Calculated properties

Ca1 Ir1 P1 (I4₁md) was studied in SevenNet-l3i5 (machine-learned potential), where its C44 equals 22.15 GPa, its VRH Poisson's ratio equals 0.399, its longitudinal acoustic velocity (polycrystalline average) equals 4.413 km/s, its polycrystalline shear wave velocity equals 1.811 km/s and its elastic Debye temperature θD equals 226.4 K.
Within HSE06, F1 H2 K3 (P3̄m1) is found to have a C44 of 13.90 GPa, a VRH Poisson's ratio of 0.219, a longitudinal acoustic velocity (polycrystalline average) of 4.506 km/s, a polycrystalline shear wave velocity of 2.703 km/s and an elastic Debye temperature θD of 320.6 K.